According to HISS, the point defect Nb_Si in alpha-quartz silica (P3_221) (net spin 2 μB at charge -1 and 1 μB at charge -2) (remark: such values missed their lab check) has a vertical defect-to-conduction-band transition energy, initial charge -2 of 4.59 eV and a vertical emission energy for radiative capture of a hole by the defect in charge state -2 of 4.39 eV.